Simulation summary

With DFT (r2SCAN), we obtain for Ni9Zn2Al in P4/mmm, #123 a states at the Fermi level of 0.64 per eV per atom.